{"compound": "Ta4Mo3", "space_group": "R3m", "method": "SevenNet-0 (machine-learned potential)", "G_H [GPa]": 33.09, "Young's modulus E in the Hill approximation [GPa]": 94.65, "second-order elastic constant C11 [GPa]": 270.2, "second-order elastic constant C12 [GPa]": 210.0, "second-order elastic constant C13 [GPa]": 198.7, "second-order elastic constant C33 [GPa]": 282.6}
{"compound": "BaCaS2", "space_group": "P63/mmc", "system": "Na substituting for Ca, 1 in 8", "method": "PBEsol", "calculated maximum bandgap in the neighbourhood of the Fermi energy [eV]": 1.962, "calculated gap between the highest occupied and lowest unoccupied levels [eV]": 0.000}
{"compound": "In2 Rh1", "system": "(10-10) film, approximately 13 Å thick, with Ga on the outermost In sites", "method": "vdW-DF-cx", "calculated E_g [eV]": 0.00}
{"compound": "triclinic Bi1 Hf2 Sb1 Ti4", "space_group": "P-1, #2", "method": "PET-MAD-S 1.6 (machine-learned potential)", "ΔH_f [eV per atom]": -0.31}
{"compound": "Cs2TeO2F4", "space_group": "C2/m", "system": "(010) surface, 9.4 Å film", "method": "r²SCAN", "surface formation energy [J m-2]": 0.28}
{"compound": "monoclinic S1 Sb4 Se3 Te2", "space_group": "Cm, #8", "method": "r²SCANh", "calculated maximum bandgap in the neighbourhood of the Fermi energy [eV]": 0.912, "calculated gap between the highest occupied and lowest unoccupied levels [eV]": 0.912}
{"compound": "tetragonal Mg1 Pd2 Y1", "space_group": "P4/mmm, #123", "system": "substitutional Ag on the Mg site (Ag_Mg), 1 out of 8", "method": "mBEEF", "electronic DOS in a window of about ±0.4 eV centered on the Fermi energy [states/eV per atom]": 0.384}
{"compound": "trigonal As1 Bi2 Ti6", "space_group": "P31m, #157", "system": "neutral Bi vacancy (V_Bi), 27-atom simulation cell", "method": "r²SCAN", "electronic DOS in a window of about ±0.4 eV centered on the Fermi energy [states/eV per atom]": 0.918}
{"compound": "orthorhombic Be8 Hf3 Zr1", "space_group": "Fmmm, #69", "method": "PET-OMAD-S (machine-learned potential)", "G_H [GPa]": 82.07, "Young's modulus E in the Hill approximation [GPa]": 198.4, "frequency of the highest optical mode at Γ in the computed cell [1/cm]": 604.4, "E_mix (ref. Be2Hf and Be2Zr, both P6/mmm) [meV/atom]": 0.669, "Poisson's ratio (Hill)": 0.209, "longitudinal sound speed in the polycrystalline material [km s⁻¹]": 5.470}
{"compound": "CaIrO3", "space_group": "P6322", "system": "Sb substituting for Ir, 1 in 6", "method": "PBEsol", "electronic DOS in a window of about ±0.4 eV centered on the Fermi energy [states/eV per atom]": 0.379}
{"compound": "orthorhombic C1 Ga1 V3", "space_group": "Cmcm, #63", "system": "substitutional Si on the C site (Si_C), 1 out of 6", "method": "optPBE-vdW", "electronic DOS in a window of about ±0.4 eV centered on the Fermi energy [states/eV per atom]": 0.727}
{"compound": "triclinic Br7 I1 Ra2", "space_group": "P1, #1", "method": "r²SCAN", "cell volume per atom [Å3/atom]": 37.3}
{"compound": "tetragonal Cu1 In7 La2", "space_group": "P4mm, #99", "method": "HSE12s", "electronic DOS in a window of about ±0.4 eV centered on the Fermi energy [states/eV per atom]": 0.323}
{"compound": "hexagonal Al1 Mo1 N1 Ti1", "space_group": "P63mc, #186", "system": "substitutional W on the Mo site (W_Mo), 1 out of 8", "method": "r²SCAN+D3(BJ)-ATM+SOC", "substitutional energy [eV]": 0.43}
{"compound": "(11-20) hexagonal Al2 As1 P1 surface", "space_group": "P-6m2, #187", "system": "5.5 Å thick", "method": "PBEsol", "calculated E_g [eV]": 0.00}
{"compound": "Sc2Ti6As3P", "space_group": "Amm2", "method": "PET-OMAD-S (machine-learned potential)", "ΔH_f [eV per atom]": -1.02}
{"compound": "tetragonal Ru2 Si2 Yb1", "space_group": "I4/mmm, #139", "system": "neutral Yb vacancy (V_Yb), 25-atom simulation cell", "method": "HSE06", "electronic DOS in a window of about ±0.4 eV centered on the Fermi energy [states/eV per atom]": 0.653}
{"compound": "(110) tetragonal K2 Ni1 O2 surface", "space_group": "I4/mmm, #139", "system": "8.3 Å thick", "method": "HISS", "calculated E_g [eV]": 4.87}
{"compound": "(010) monoclinic Ge1 Si5 surface", "space_group": "P2/c, #13", "system": "10.9 Å thick hydrogen-passivated film", "method": "HSE06", "distance between the slab's top and bottom atomic planes, not counting H [Å]": 9.606, "shortest distance between non-H atoms [Å]": 2.342}
{"compound": "HfMoN2", "space_group": "P-6m2", "method": "SevenNet-0 (machine-learned potential)", "remark": "doubtful: it relaxed to a cell whose proportions differ from the given one's by over 8%", "ΔH_f [eV per atom]": -0.96}
{"compound": "Zn5S2SeTe2", "space_group": "Cm", "method": "r²SCAN", "a [Å]": 13.47, "b lattice parameter [Å]": 4.063, "lattice constant c [Å]": 9.917}
{"compound": "cubic Al3 Np1", "space_group": "Pm-3m, #221", "system": "substitutional Nb on the Np site (Nb_Np), 1 out of 8", "method": "HISS", "remark": "not the ground state", "electronic DOS in a window of about ±0.4 eV centered on the Fermi energy [states/eV per atom]": 0.516, "electron spin polarization in an energy window around E_F [%]": 26.16, "total spin moment m_s of the cell [μB]": 23.89, "largest local magnetic moment (spin contribution) [μB]": 3.563}
{"compound": "(100) orthorhombic perovskite CaVO3 surface", "system": "8.0 Å thick", "method": "r²SCAN", "total magnetic moment per atom [μ_B/atom]": 0.20}
{"compound": "monoclinic Re1 Se7 Te1 W3", "space_group": "Pm, #6", "method": "HSE06+D3(BJ)", "electronic DOS in a window of about ±0.4 eV centered on the Fermi energy [states/eV per atom]": 0.174}
{"compound": "monoclinic C3 Ga2 Hf5", "space_group": "C2/m, #12", "system": "neutral Ga vacancy (V_Ga), 30-atom cell, chemical potentials of the pure elements", "method": "MACE-MPA-0 (machine-learned potential)", "formation enthalpy [eV]": 2.14}
{"compound": "(11-20) rhombohedral Au4 Cs1 Rb3 surface", "space_group": "R-3m, #166", "system": "11.5 Å thick", "method": "HSE06", "calculated E_g [eV]": 1.27}
{"compound": "tetragonal Ge1 La2 Pd2", "space_group": "P4/mbm, #127", "method": "HSE06", "calculated E_g [eV]": 0.00}
{"compound": "cubic Cr1 H6 Sc2", "space_group": "Fm-3m, #225", "method": "PET-OMat-S+D3(BJ) (machine-learned potential)", "ΔH_f [eV per atom]": -0.58}
{"compound": "orthorhombic Co4 Ge4 Nb2 Zr1", "space_group": "Immm, #71", "method": "PBEsol", "longitudinal sound speed in the polycrystalline material [km s⁻¹]": 6.132, "v_t (polycrystal) [km s⁻¹]": 3.296, "elastic-constant Debye temperature T_D [K]": 455.9}
{"compound": "(100) monoclinic Au3 In2 Pd4 surface", "space_group": "C2/m, #12", "system": "8.3 Å thick", "method": "r²SCAN+rVV10", "remark": "doubtful: it includes the strain energy of another functional's geometry", "surface formation energy [J m-2]": 1.58}
{"compound": "monoclinic S3 Ti1", "space_group": "P21/m, #11", "system": "substitutional In on the S site (In_S) (site 1 of 3), 1 out of 24", "method": "HSE06", "remark": "doubtful: it includes the strain energy of another functional's geometry", "substitutional energy [eV]": 0.89}
{"compound": "tetragonal Ir5 Rh4", "space_group": "I4/mmm, #139", "method": "HLE17", "electronic DOS in a window of about ±0.2 eV centered on the Fermi energy [states/eV per atom]": 1.228}